Formula	Symmetry	Case	Theory	Remark	Result
tetragonal Pb2TiHfO6	P4/mmm	-	vdW-DF-cx	doubtful	hole effective mass (harmonic mean over directions) 1.681 m₀
BiFeTa2O8	Cm	+2% uniaxial strain along [010]	PET-OMat-S (machine-learned potential)	-	average volume per atom 13.2 Å3/atom